First-principles data

Crystal & Space group & Functional & Result \\
\hline
LaOsGe$_{3}$ & I4mm, #107 & r2SCAN & quadrupole coupling size (Os) 79.6 MHz; highest NQR line (Os) 39.8 MHz \\
LaIrPdP$_{2}$ & P4/nmm, #129 & r2SCAN & quadrupole coupling size (Ir) 145 MHz; highest NQR line (Ir) 72.5 MHz \\
BaIr$_{2}$GaB & I4mm, #107 & r2SCAN & quadrupole coupling size (Ir) 798 MHz; highest NQR line (Ir) 405 MHz \\
CoAuAl2 & P4/mmm & r2SCAN & quadrupole coupling size (Au) 161 MHz; highest NQR line (Au) 80.5 MHz \\
SrAuScSe$_{3}$ & Pnma, #62 & r2SCAN & quadrupole coupling size (Au) 202 MHz; highest NQR line (Au) 101 MHz \\
BaAg2AuZn & Imm2 & r2SCAN & quadrupole coupling size (Au) 170 MHz; highest NQR line (Au) 86.2 MHz \\
Sc$_{3}$AuAl$_{3}$Sn$_{2}$ & P-62m, #189 & r2SCAN & quadrupole coupling size (Au) 113 MHz; highest NQR line (Au) 56.5 MHz \\
MgIr$_{2}$Sn & P4/mmm, #123 & r2SCAN & quadrupole coupling size (Ir) 206 MHz; highest NQR line (Ir) 103 MHz \\
KAuTe & Pmma, #51 & r²SCAN+rVV10 & quadrupole coupling size (Au) 533 MHz; highest NQR line (Au) 280 MHz \\
Y$_{3}$Rh$_{2}$IrIn$_{3}$ & P-62m, #189 & r2SCAN & quadrupole coupling size (Ir) 311 MHz; highest NQR line (Ir) 155 MHz \\
CaMg$_{5}$Au$_{2}$ & Immm, #71 & r2SCAN & quadrupole coupling size (Au) 115 MHz; highest NQR line (Au) 59.2 MHz \\
EuPtAl$_{2}$Ge & I4mm, #107 & r2SCAN & quadrupole coupling size (Ge) 2.56 MHz; highest NQR line (Ge) 0.425 MHz \\